Formula & Space group & Method & Density of states N(E) averaged over approximately EF ± 0.2 eV [states/eV per atom] & Degree of spin polarisation around EF [%] & Maximum local spin moment [μ_B] \\
\hline
Cu5Pd3Ru & Imm2 & WC & 0.932 & -23.83 & 0.826 \\